DFT results

When NO on θ = 0.25 ML O (hcp hollows, 2×2) on Ru(0001) (not dissociated, surface concentration 0.99E14 cm-2) is calculated with vdW-DF2, the minimum N-Ru distance between adsorbate N and surface Ru is 1.79 Å.